Calculated properties

AuCrO2 (R-3m), on the lattice of AuNiO2
functional: PBEsol+DMFT
long-time d-shell moment in the paramagnet (maximum over sites): 2.893 Bohr magnetons
maximum short-time (τ = 0) d-shell moment: 3.039 Bohr magnetons

SrMoF6 (P312), +0.8% biaxial strain in the (11-20) plane
functional: mBJ
largest local magnetic moment (spin contribution): 1.728 Bohr magnetons

YAgSeS (P3m1), superlattice with a 1 + 1 repeat
functional: PET-OMAD-S (machine-learned potential)
atomic volume: 24 Å³ per atom

AuAsTe (Cm)
functional: HSE06+D3(BJ)
E_f: 0.1 eV atom⁻¹

Rb₂CrF₅ (P4/mmm), biaxially strained by +4.5% in the (001) plane
functional: PBEsol+DMFT
long-time d-shell moment in the paramagnet (maximum over sites): 2.924 Bohr magnetons
maximum short-time (τ = 0) d-shell moment: 3.007 Bohr magnetons

Fr2ZnF5 (P4/mmm), +2% uniaxial strain along [110]
functional: PET-MAD-S 1.6 (machine-learned potential)
lowest optical phonon frequency at Γ (imaginary shown as negative): 37.63 cm⁻¹

Ca₂PdAu (Fm3̄m)
functional: DFT (LDA)
average DOS within approximately ±0.2 eV of the Fermi level: 0.466 states/eV per atom
mean Fermi speed: 6.932 10⁵ m/s

TaCu₂Ga₃ (P4/mmm)
functional: PET-OMat-S (machine-learned potential)
lowest optical phonon frequency at Γ (imaginary shown as negative): 44.12 cm⁻¹

monoclinic gallium(III) selenide, biaxially strained by +0.8% in the (001) plane
functional: hybrid DFT (HSE06)
calculated direct gap Eg,dir: 2.078 eV
energy difference ΔE with respect to the unstrained lattice: 0.715 meV per atom
average in-plane stress (σxx + σyy)/2 (tensile > 0): 0.552 GPa
experimental value: unstrained Ga2Se3 (β, Cc): band gap = 1.98 eV (300 K, electrical)

KRb₃Pd₂O₄ (Cm)
functional: DFT (r2SCAN)
conduction-band effective mass: 2.32 m_e

Rb₂SiP₂ (Ibam), cell parameters taken from K₂SiP₂
functional: DFT (r2SCAN)
static εr: 8

Sc₂Al₃ (P4/m)
functional: PET-MAD-S 1.6 (machine-learned potential)
c44: 76.53 GPa
VRH Poisson's ratio: 0.206
polycrystalline longitudinal elastic wave velocity vl: 7.134 km/s
speed of sound (shear waves, polycrystal): 4.340 km/s
elastic Debye temperature θD: 537.9 K